{"compound": "Heusler FeCo2Ge", "space_group": "Fm-3m", "system": "Au substituting for Co, 1 in 16", "method": "SCAN", "remark": "doubtful: it includes the strain energy of another functional's geometry", "energy of substitution [eV]": 2.08}
{"compound": "chalcopyrite cadmium silicon arsenide", "system": "Cu-on-Cd substitution, 1 in every 8 substituted", "method": "DFT (LDA)", "computed largest eigenvalue gap in the neighborhood of the Fermi level [eV]": 0.456, "computed occupied-unoccupied gap [eV]": 0.000, "lab value": "undoped CdSiAs2 (chalcopyrite, I-42d): band gap = 1.55 eV (at Γ)"}
{"compound": "WSiGe", "space_group": "P3212", "system": "(0001) facet, 4.5 Å thick film", "method": "DFT-r2SCAN", "remark": "doubtful: this method may have relaxed the cell to another structure than the given one", "electron work function [eV]": 4.43}
{"compound": "VCoSi", "space_group": "F-43m", "system": "(110) facet, 9.6 Å thick film", "method": "DFT-PBE", "mean nearest-neighbour (NN) spacing [Å]": 2.285, "slab thickness between the outermost nuclei [Å]": 7.573, "minimum atomic pair distance r_min [Å]": 2.250}
{"compound": "Ga2AlP2As", "space_group": "P3m1", "system": "(11-20) surface, 7.9 Å film", "method": "HSE06@PBE", "E_vac − E_CBM [eV]": 3.86}
{"compound": "ScBiO2S", "space_group": "Cmcm", "method": "DFT-r2SCAN", "remark": "doubtful: it includes the strain energy of another functional's geometry", "ΔE_mix vs. I4/mmm Bi2O2S and I4/mmm Sc2O2S [meV per atom]": 43.41}
{"compound": "W3Re", "space_group": "Immm", "system": "(010) facet, 8.9 Å thick film", "method": "DFT-r2SCAN", "density of electronic states g(E) within roughly 0.2 eV on either side of the Fermi level [states/eV per atom]": 0.868}
{"compound": "ordered Ga0.5Al0.5N", "space_group": "Pmc21", "method": "HSE06@PBE", "computed largest eigenvalue gap in the neighborhood of the Fermi level [eV]": 4.345, "computed occupied-unoccupied gap [eV]": 4.345}
{"compound": "HfTiV2O8", "space_group": "Pm", "method": "DFT-PBEsol", "E_form [eV per atom]": -2.83}
{"compound": "CsTlPb2Br6", "space_group": "Pmn21", "method": "AM05", "volume [Å³/atom]": 37.2}
{"compound": "Na2ClBr", "space_group": "R-3m", "system": "(11-20) surface, 4.0 Å film", "method": "DFT-r2SCAN", "ionization potential [eV]": 6.59}
{"compound": "PtRuPd2Ni2Si3", "space_group": "Amm2", "method": "MACE-MPA-0 (machine-learned potential)", "bulk modulus K [GPa]": 182}
{"compound": "wurtzite zinc sulfide", "space_group": "P63mc", "system": "(11-20) facet, 3.8 Å thick film", "method": "PBE+D3(BJ)", "computed bandgap [eV]": 3.33, "lab value": "bulk ZnS (2H, P63mc): band gap = 3.91 eV (2 K, gap at Gamma)"}
{"compound": "tetragonal tungsten disilicide", "space_group": "I4/mmm", "system": "(001) facet, 15.7 Å thick film", "method": "DFT-PBE", "mean nearest-neighbour (NN) spacing [Å]": 2.584, "slab thickness between the outermost nuclei [Å]": 14.30, "minimum atomic pair distance r_min [Å]": 2.552}
{"compound": "InGa2Bi3", "space_group": "I-4m2", "system": "(100) facet, 9.3 Å thick film", "method": "DFT-PBE", "electron work function [eV]": 4.04}
{"compound": "ordered InSe0.5S0.5", "system": "free-standing 2D crystal", "method": "HSEsol", "remark": "doubtful", "ionization potential [eV]": 6.53}
{"compound": "manganese sulfide", "space_group": "R-3m", "system": "neutral S vacancy, 28-atom host supercell, Mn-rich regime", "method": "DFT-PBEsol", "formation enthalpy [eV]": 2.01}
{"compound": "VNbSe4", "space_group": "Cmmm", "system": "(100) surface, 8.7 Å film", "method": "DFT (LDA)", "remark": "doubtful", "magnetic moment per atom [μB/atom]": 0.21}
{"compound": "ordered Ge0.875Si0.125", "space_group": "R3", "method": "SCAN", "remark": "doubtful", "density of electronic states g(E) within roughly 0.4 eV on either side of the Fermi level [states/eV per atom]": 0.157}
{"compound": "δ-gallium oxide", "system": "F-on-O substitution, 1 in every 24 substituted", "method": "r2SCAN+rVV10", "remark": "doubtful", "energy of substitution [eV]": 1.13}
{"compound": "W2TiMoO8", "space_group": "Cm", "method": "DFT-r2SCAN", "a-axis lattice constant [Å]": 9.652, "lattice constant b [Å]": 3.948, "lattice parameter c [Å]": 7.808, "interaxial angle β in the conventional cell [degrees]": 116.9}
{"compound": "Hf3N2O3", "space_group": "Cmcm", "system": "C-on-N substitution, x_C = 12.5%", "method": "DFT-r2SCAN", "computed largest eigenvalue gap in the neighborhood of the Fermi level [eV]": 2.496, "computed occupied-unoccupied gap [eV]": 0.438}
{"compound": "SnGeSi4", "space_group": "P3m1", "system": "(11-20) facet, 6.1 Å film with H-terminated surfaces", "method": "PET-OMat-S (machine-learned potential)", "E_surf with the bulk solid and H2 molecules as reference states [J m-2]": 0.075}
{"compound": "Al5Ga3Te2Se3S3", "space_group": "P3m1", "method": "PBE+D3(BJ)", "electron effective mass [m0]": 0.58}
{"compound": "YAl2", "space_group": "Fd-3m", "system": "Sn substituting for Al, 1 in 16", "method": "DFT-r2SCAN", "energy of substitution [eV]": 0.10}
{"compound": "RhPt", "space_group": "P4/mmm", "system": "(110) facet, 7.7 Å thick film", "method": "DFT-PBEsol", "density of electronic states g(E) within roughly 0.2 eV on either side of the Fermi level [states/eV per atom]": 1.606}
{"compound": "Laves phase KBi2", "method": "DFT-r2SCAN", "remark": "doubtful: the k-mesh, or the interpolation on it, may be too coarse", "E_form [eV per atom]": -0.39}
{"compound": "cadmium germanium nitride", "space_group": "P3m1", "method": "PBE+rVV10L", "remark": "doubtful", "density of electronic states g(E) within roughly 0.4 eV on either side of the Fermi level [states/eV per atom]": 0.114}
{"compound": "Hf6ZrTiC2N6", "space_group": "Pm", "method": "DFT-r2SCAN", "density of electronic states g(E) within roughly 0.4 eV on either side of the Fermi level [states/eV per atom]": 0.283}
{"compound": "ferroelectric orthorhombic zirconia", "system": "(100) facet, 5.3 Å thick film", "method": "DFT (LDA)", "E_vac − E_CBM [eV]": 4.10, "lab value": "ZrO2 (phase not stated): electron affinity = 2.07 eV"}
{"compound": "ordered AlP0.25As0.75", "space_group": "Pmm2", "system": "Ge-on-P substitution, -2.4% biaxial strain in the (001) plane, 1/4 doping", "method": "DFT-r2SCAN", "remark": "doubtful: it includes the strain energy of another functional's geometry", "energy of substitution [eV]": 2.55}
{"compound": "rhombohedral chromium(III) chloride", "system": "free-standing 2D crystal, layer count 1", "method": "PBE+D2", "largest atomic spin magnetic moment [Bohr magnetons]": 2.660}